Simulation summary

monoclinic Mg2Ge4Te2SSe3 (Cm, #8)
functional: GGA-PBEsol
remark: doubtful: the cell and its end members may not have kept one structure
mixing enthalpy with respect to Cm Mg2Ge4S3Se3 and Cm Mg2Ge4Te3Se3: -6.214 meV/atom